Compound, Space group, Case, Functional, Remark, Smallest-magnitude principal value of the ²⁹Si hyperfine tensor [MHz], ²⁹Si hyperfine parameter A_2 (principal values ordered by magnitude) [MHz], Largest-magnitude principal value of the ²⁹Si hyperfine tensor [MHz]
3C-SiC, -, "vanadium-for-Si substitution, 3C polytype, charge 0, spin 1/2, about D2d symmetry, nucleus: Si with 4 C at 1.87 to 1.89 Å, 3.1 Å from the atom with the most spin, mean of 8 alike", HSE06, the isotropic part lacks core polarization, -22.5, -22.9, -27.3
zinc-blende Si0.5Ge0.5, -, "Au-for-Si substitution, an ordered alloy, charge 0, spin 1/2, about Cs symmetry, nucleus: Si with 4 Ge at 2.39 to 2.40 Å, 4.64 Å from the atom with the most spin, mean of 2 alike", HSE06, "not the lowest state that a search found; the ground state is unsure; sensitive to the k-mesh; rough, as it's sensitive to the k-mesh; the isotropic part lacks core polarization", -10.5, -10.9, -20.1
diamond cubic Si, -, "pair made of a Ga substitutional and a Se substitutional, charge 0, spin 1/2, about C3v symmetry, nucleus: Si with 4 Si at 2.35 to 2.36 Å, 3.72 Å from the atom with the most spin, mean of 6 alike", HSE06, probably depends on the cell's size; the isotropic part lacks core polarization, -14.5, -15.5, -17.4
β-Si3N4, -, "vanadium-for-Si substitution, charge -1, spin 1, about Cs symmetry, nucleus: Si with 4 N at 1.69 to 1.75 Å, 3.16 Å from the atom with the most spin, mean of 2 alike", HSE06, the isotropic part lacks core polarization, -10.5, -10.7, -13.2
α-quartz SiO2, "P3_221, trigonal", "pair made of an Al-for-Si substitution and a S-for-O substitution, charge 0, spin 1/2, about C1 symmetry, nucleus: Si with 3 O at 1.59 to 1.60 Å and 1 S at 2.12 Å, 2.12 Å from the atom with the most spin", HSE06, the isotropic part lacks core polarization, 24.6, 25.1, 26.4